Calculated properties

## Co1 Re2 Si1 (No. 216), on the lattice of Mn2CoSi
r2SCAN meta-GGA results
net magnetization: 0.5 μB per atom

## YFeO3 (R-3c)
AM05 results
net magnetization: 0.6 μB per atom

## Co4 Fe3 Pd5 (No. 47), on the lattice of Fe3Co4Ni5
optB86b-vdW results
net magnetization: 1.3 μB per atom

## Ni1 O1 (No. 216)
DFT-LDA results
net magnetization: 0.6 μB per atom

## Cl1 N1 V1 (No. 65), at 4 GPa
DFT (PBE) results
net magnetization: 0.2 μB per atom

## Al1 La2 O6 Ru1 (No. 123)
HSE06 hybrid DFT results
net magnetization: 0.1 μB per atom

## Fe1 Nb2 Pt3 (No. 166)
DFT (PBE) results
remark: not the ground state
net magnetization: 0.5 μB per atom

## alpha-MnS (No. 225), +2.4% biaxial strain in the (001) plane
DFT (PBE) results
remark: not the ground state
net magnetization: 2.3 μB per atom